Computed values

| Crystal | Symmetry | Case | Functional | Remark | Result |
|---|---|---|---|---|---|
| BaCa$_2$Mg | P4/mmm, tetragonal | - | PBEsol | - | atomic volume 39.8 A^3/atom |
| Ti$_6$CSb | R$\bar{3}$, rhombohedral | arsenic replacing antimony (AsSb), 1 in every 4 substituted | r2SCAN | - | average DOS within approximately ±0.4 eV of the Fermi level 0.714 states/eV per atom |
| La$_5$Rh$_2$Au | Fmmm, orthorhombic | ruthenium replacing rhodium (RuRh), 1 in every 8 substituted | PBEsol | - | unit cell dimension a 11.04 Å; b-axis length 11.04 Å; unit-cell parameter c 13.84 Å; average of the 9 shortest interatomic distances from the doping site 2.976 Å; atomic volume change ΔΩ/Ω$_0$ -0.128 % |
| AgCu2Al2 | P4/mbm | - | r²SCAN+D4 | - | average DOS within approximately ±0.4 eV of the Fermi level 0.234 states/eV per atom |
| Rh$_4$NiZn | C2/m, monoclinic | (100) surface, thickness t = 13.0 Å | PBEsol | - | workfunction 5.15 eV |
| Y2Sc3AlN6 | Pm | C substituting for N (site 1 of 6), 1 in 12 | HSE06 | - | calculated largest gap near E$_F$ 0.598 eV; calculated E$_{LUMO}$ − E$_{HOMO}$ 0.000 eV |
| Ti2Fe3Sb2 | R3m | (11-20) surface, 4.2 Å film | r²SCAN+rVV10 | - | ionization potential (IP) 4.24 eV |
| Ti$_2$Ir$_2$Co$_2$ZnGa | P$\bar{4}$m2, tetragonal | lithium replacing zinc (LiZn), 1 in every 4 substituted | r²SCAN+rVV10 | - | average DOS within approximately ±0.4 eV of the Fermi level 0.348 states/eV per atom; degree of spin polarisation around E$_F$ 44.93 %; net spin magnetic moment per cell 3.688 μ_B; maximum site-projected spin moment 1.044 μ_B |
| Mg$_2$CuInS$_4$ | I$\bar{4}$2m, tetragonal | bismuth replacing sulfur (BiS), 1 in every 16 substituted | r2SCAN | - | unit cell dimension a 5.652 Å; unit-cell parameter c 11.31 Å; average of the 4 shortest interatomic distances from the doping site 2.738 Å; atomic volume change ΔΩ/Ω$_0$ 2.904 % |
| YCuPb | P6$_3$mc, hexagonal | (10$\bar{1}$0) surface, thickness t = 15.8 Å | HSE03 | - | average DOS within approximately ±0.2 eV of the Fermi level 0.306 states/eV per atom |
| V6Mo2Mn | C2/m | (010) surface, 8.5 Å film | r2SCAN | - | average DOS within approximately ±0.2 eV of the Fermi level 0.993 states/eV per atom |
| D022 TiAl$_3$ | I4/mmm, tetragonal | arsenic replacing aluminum (AsAl) (site 1 of 2), 1 in every 27 substituted | mBEEF | doubtful: it includes the strain energy of another functional's geometry | substitution energy E$_{sub}$ -0.41 eV |
| Ga$_7$P$_4$AsSb$_2$ | Cm, monoclinic | - | r2SCAN | - | unit cell dimension a 17.43 Å; b-axis length 4.013 Å; unit-cell parameter c 9.841 Å |
| CoNi$_2$Ga$_3$ | P4/mmm, tetragonal | (110) surface, thickness t = 8.0 Å | HSE06 | doubtful: it includes the strain energy of another functional's geometry | surface energy γ 1.45 J m-2 |
| Au5Cu4Ge | P4/mmm | (110) surface, 4.4 Å film | HSE06 | - | workfunction 4.85 eV |
| TiSn$_3$NbS$_{10}$ | P3m1, trigonal | neutral vacancy on the tin sublattice (VSn) (site 1 of 3), 45-site supercell, all Δμ = 0 relative to the elemental phases | r2SCAN | doubtful: it includes the strain energy of another functional's geometry | E$_f$ 6.41 eV |